Calculations on a Cu atom (in C5H12CuNO; bonded to O and N, and to 2 Si of the surface) of the adsorbed product of the step Si-H* + Cu(dmap)2 → Si-Cu(dmap)* + Hdmap (dmap = 1-dimethylamino-2-propoxo) on Si(100)-(2×1), with one H on each dimer atom (coverage 0.85 per nm²) with HSE06 ΔSCF on r2SCAN+rVV10 geometries (remark: not checked against measurements; the product may have lower forms; less sure for a transition metal in a compound) yield a core-level Cu 2p3/2 binding-energy shift (relative to Cu bonded to 2 O and 2 C in gaseous Cu(hfac)(vtms)) of -2.15 eV.
Calculations on a surface Cu atom (bonded to H and O, and to C of the adsorbate; 0.6 Å below the adsorbate-free surface's top heavy atom) beside reacted AlEt3 (split into C4H10Al (on Cu and O) and C2H5O (with O from the slab, with no bond to the surface)) on bare Cu2O(111) (coverage 0.81 per nm²) with r2SCAN ΔSCF on r2SCAN+rVV10 geometries (remark: its lab check passed, but had no case like this; another termination may be more stable; the surface is metastable, as it has a lower form; other products may be lower; less sure for a transition metal in a compound) yield a Cu 2p3/2 core-level shift with respect to the substrate line of 0.62 eV, an initial-state term of ΔE_B(Cu 2p3/2) relative to the substrate line of 0.19 eV and a Cu 2p3/2 core-level shift from the substrate line (final-state part only) of 0.43 eV.